DFT results

1. WS2–MoS2 mixed crystal with 5% MoS2 and Nb impurities at a density of 10^20.46 cm⁻³ (growth conditions: 900 °C, anion share 0.7): VASP (PBEsol) (remark: an upper limit) base-10 logarithm of the compensating charge per cubic centimeter 12
2. Ru1 Th1 Zn1 (space group Pnma, #62): DFT (PBEsol) volume per atom 19.1 Å³ per atom
3. P1 Pt1 Sr1 (space group P2_13, #198), (100) facet: r2SCAN meta-GGA surface energy γ 0.94 J m-2
4. Ba1 Ge1 Ru1 (space group P4/nmm, #129), (001) facet: DFT (PBE) surface energy γ 0.12 J m-2
5. RuVN (space group P3m1): r2SCAN+rVV10 volume per atom 10.2 Å³ per atom
6. beta-sodium azide: r2SCAN+rVV10 magnetization M 0.00 μ_B/atom
7. Cu5 Rb1 S3 (space group P1, #1), spin polarization neglected: r2SCAN meta-GGA volumetric mass density 5.01 g/cm³, atomization energy per atom 3.64 eV atom⁻¹
8. LiHf4IrBi2 (space group I4/mcm), (110) surface: r2SCAN meta-GGA surface energy γ 0.61 J m-2